DFT-r2SCAN gives the Ti_Al-H_i pair in ruthenium monoaluminide (Pm-3m, no. 221) (CsCl structure type, 108-site supercell model, r = 3.47 Å, 1 common host neighbor, H next to 2 Ru and 2 Al) a d_min(H-Ru) of 1.67 Å.